When RuSeF (P3m1) is calculated with r²SCAN+rVV10, the ΔH_f is -0.86 eV atom⁻¹.
When Ta2Nb2CN (Imm2) is calculated with PBEsol, the ΔH_f is -0.70 eV atom⁻¹.
We ran r2SCAN on Ca3SnTe4 (Pm-3m) and found that its ΔH_f is -1.49 eV atom⁻¹.
When Ag5In (P-62m) is calculated with SevenNet-0 (machine-learned potential), the ΔH_f is -0.04 eV atom⁻¹.
We ran LDA on HfZr4Zn3 (P4/mmm) (remark: doubtful: it includes the strain energy of another functional's geometry) and found that its ΔH_f is -0.22 eV atom⁻¹.
When LiCa2AlO4 (I-42m) is calculated with PBEsol, the ΔH_f is -2.72 eV atom⁻¹.
We ran r2SCAN on Sc4S2TeSeH4 (C2/m) and found that its ΔH_f is -1.35 eV atom⁻¹.
When La5Ag (P4/mmm) is calculated with r2SCAN, the ΔH_f is -0.08 eV atom⁻¹.
When Be3Cd3Se2Te4 (P3m1) is calculated with HSE06, the ΔH_f is -0.47 eV atom⁻¹.
We ran HSE06 on CeNiAs (P63/mmc) and found that its ΔH_f is -1.49 eV atom⁻¹.
When Mg3Zn3S5Se (P3m1) is calculated with r2SCAN, the ΔH_f is -1.29 eV atom⁻¹.
When VZr2 (P6/mmm) is calculated with r²SCAN+D3(BJ)-ATM, the ΔH_f is 0.22 eV atom⁻¹.
We ran optPBE-vdW on CuHg2GaS4 (I-42m) and found that its ΔH_f is -0.41 eV atom⁻¹.
When Sc2In2S (R-3m) is calculated with LDA, the ΔH_f is -1.08 eV atom⁻¹.
We ran r2SCAN on MgLaAgAu (R3m) and found that its ΔH_f is -0.54 eV atom⁻¹.
We ran PBEsol on In2AlGa2P4As (Cm) and found that its ΔH_f is -0.34 eV atom⁻¹.